Task: estimate the detailed balance with unit sticking on rev-vdW-DF2 result for Al(Me-amd)I2 adsorbed on Al/Cu-terminated θ-CuAl2(101) (Me-amd: N,N'-dimethylacetamidinate) (remark: this method missed its lab check on binding energies).
Answer: log10 of the rate constant for desorption in s⁻¹ at 200 °C 2.0, log10 of the rate constant for desorption in s⁻¹ at 300 °C 5.0 and log10 of the rate constant for desorption in s⁻¹ at 400 °C 7.2